OH-terminated amorphous Ta2O5 (4.7 OH nm⁻²), adsorbed product of the step O-Ta(NMe2)4* + H2O → O-Ta(NMe2)3(OH)* + HNMe2 (earlier: Ta(NMe2)5 binds at O-H and loses NMe2 as HNMe2), areal coverage of 0.79 per square nanometer; r2SCAN on r2SCAN+rVV10 geometries (remark: one small patch, and a learned potential made the glass; the surface is metastable, as it has a lower form; the product may have lower forms); adsorbate-induced VL shift vs. the surface before adsorption: -0.37 eV
hydroxylated (0001) surface of wurtzite ZnO with 5.6 bridging OH groups per nm², intact adsorbed Mo(CO)6, areal coverage of 0.92 per square nanometer; r2SCAN on r2SCAN+rVV10 geometries (remark: the slab has an unscreened polarization field; a bond of the surface opens); adsorbate-induced VL shift vs. the surface before adsorption: 2.22 eV
GaAs(100)-(2×2), ending in As dimers with one H each, reacted SiMe3(NMe2) (turned into C5H16NSi (with H from the slab, with no bond to the surface)), areal coverage of 0.78 per square nanometer; r2SCAN on r2SCAN+rVV10 geometries (remark: other products may be lower); adsorbate-induced VL shift vs. the surface before adsorption: -1.72 eV
pristine β-Si3N4(0001), intact adsorbed Zr(NMe2)4, areal coverage of 0.67 per square nanometer; r2SCAN on r2SCAN+rVV10 geometries (remark: the surface is metastable, as it has a lower form; partly dissociated, with a bond stretched by over 18%); adsorbate-induced VL shift vs. the surface before adsorption: -1.38 eV
HfO2(001) (monoclinic, hydroxylated, bridging OH at 7.6 nm⁻²), adsorbed product of the step O-H* + ZnEt2 → O-ZnEt* + C2H6, areal coverage of 0.95 per square nanometer; r2SCAN on r2SCAN+rVV10 geometries (remark: the product may have lower forms); adsorbate-induced VL shift vs. the surface before adsorption: 0.05 eV
pristine α-Al2O3(0001), adsorbed product of the step WF5* → WF4* + F* (earlier: WF6 dissociates at its bond to F), areal coverage of 0.73 per square nanometer; r2SCAN on r2SCAN+rVV10 geometries (remark: the product may have lower forms); adsorbate-induced VL shift vs. the surface before adsorption: 1.45 eV
α-cristobalite SiO2(101) with 2.4 OSiMe3 and 2.4 OH per nm², intact adsorbed Zr(NMe2)4, coverage 0.61 per nm²; r2SCAN on r2SCAN+rVV10 geometries (remark: one of several forms of this termination); adsorbate-induced VL shift vs. the surface before adsorption: 0.15 eV
bare (10-10) face of GaN, reacted W(CO)6 (split into C6O5W (on Ga and N) and O (on Ga)), areal coverage of 1.01 per square nanometer; r2SCAN on r2SCAN+rVV10 geometries (remark: other products may be lower); adsorbate-induced VL shift vs. the surface before adsorption: 0.30 eV
(111)-oriented bixbyite In2O3 with a bare surface, intact adsorbed Hf(NMe2)4, areal coverage of 0.56 per square nanometer; r2SCAN on r2SCAN+rVV10 geometries; adsorbate-induced VL shift vs. the surface before adsorption: -0.66 eV
Si(111), with one H on each top Si atom, adsorbed atomic S, coverage 0.87 per nm²; r2SCAN on r2SCAN+rVV10 geometries (remark: at best metastable, as a reacted form is lower; a bond of the surface opens); adsorbate-induced VL shift vs. the surface before adsorption: 0.20 eV